Calculated properties

DFT (r2SCAN) predicts that Lu3InC in Pm-3m has a heat of formation of -0.71 eV per atom.
r2SCAN+rVV10 gives trigonal LaH2 in No. 156 a magnetization M of 0.05 μB per atom.
DFT (r2SCAN) predicts that monoclinic CaV2O6 in No. 12 has a magnetization M of 0.00 μB per atom.
PBEsol predicts that HfO2: monoclinic HfO2 with 1 Al and 1 H added, and 1 Hf and 2 O removed, structure feac23 has a net change in energy since the start of -0.05 eV.
r2SCAN+rVV10 predicts that the (110) facet of monoclinic SbO(PO4) in No. 15 has an ionisation energy of 9.34 eV.
DFT (PBE) predicts that the (111) facet of cubic YPt in No. 221 has a surface energy σ of 1.13 J m⁻².
DFT (r2SCAN) predicts that hexagonal Ba3AuH5 in No. 194 has a magnetization M of 0.00 μB per atom.
DFT (PBE) predicts that cubic Y2RuPd in No. 225 has a calculated E_g of 0.00 eV.